DFT results

compound & space group & theory & result \\
\hline
NdCoSi3 & I4mm & r2SCAN & Drude plasma energy ħΩ_p 3.92 eV; vF,rms 5.31 ×10⁵ m/s; electrical resistivity times electron MFP 18.4 ×10⁻¹⁶ Ω m²; lowest plasma frequency ωp 3.31 eV; largest principal plasma frequency 4.20 eV; best-axis ρλ 17.2 ×10⁻¹⁶ Ω m² \\
rhombohedral Zr5Ga2C3 & R-3m & r2SCAN & Drude plasma energy ħΩ_p 3.68 eV; vF,rms 5.67 ×10⁵ m/s; electrical resistivity times electron MFP 21.1 ×10⁻¹⁶ Ω m²; lowest plasma frequency ωp 1.60 eV; largest principal plasma frequency 4.36 eV; best-axis ρλ 15.2 ×10⁻¹⁶ Ω m² \\
cubic YRh2Ga & Fm-3m & r2SCAN & Drude plasma energy ħΩ_p 2.66 eV; vF,rms 5.39 ×10⁵ m/s; electrical resistivity times electron MFP 42.6 ×10⁻¹⁶ Ω m² \\
RhCu6 & R-3m & r2SCAN & Drude plasma energy ħΩ_p 4.76 eV; vF,rms 5.80 ×10⁵ m/s; electrical resistivity times electron MFP 13.1 ×10⁻¹⁶ Ω m²; lowest plasma frequency ωp 3.92 eV; largest principal plasma frequency 5.13 eV; best-axis ρλ 11.4 ×10⁻¹⁶ Ω m² \\
rhombohedral Zr2Ir3Sn2 & R3m & r2SCAN & Drude plasma energy ħΩ_p 1.86 eV; vF,rms 2.29 ×10⁵ m/s; electrical resistivity times electron MFP 34.3 ×10⁻¹⁶ Ω m²; lowest plasma frequency ωp 1.85 eV; largest principal plasma frequency 1.87 eV; best-axis ρλ 34.1 ×10⁻¹⁶ Ω m² \\
monoclinic Ti2Mo6Al & C2/m & r2SCAN & Drude plasma energy ħΩ_p 3.04 eV; vF,rms 2.96 ×10⁵ m/s; electrical resistivity times electron MFP 16.8 ×10⁻¹⁶ Ω m²; lowest plasma frequency ωp 2.84 eV; largest principal plasma frequency 3.23 eV; best-axis ρλ 14.9 ×10⁻¹⁶ Ω m² \\
TaV & Cmcm & r2SCAN & Drude plasma energy ħΩ_p 2.93 eV; vF,rms 2.77 ×10⁵ m/s; electrical resistivity times electron MFP 17.5 ×10⁻¹⁶ Ω m²; lowest plasma frequency ωp 2.39 eV; largest principal plasma frequency 3.39 eV; best-axis ρλ 14.1 ×10⁻¹⁶ Ω m² \\
MgFePd2 & P4/mmm & r2SCAN & Drude plasma energy ħΩ_p 4.25 eV; vF,rms 4.47 ×10⁵ m/s; electrical resistivity times electron MFP 13.9 ×10⁻¹⁶ Ω m²; lowest plasma frequency ωp 4.06 eV; largest principal plasma frequency 4.60 eV; best-axis ρλ 12.0 ×10⁻¹⁶ Ω m² \\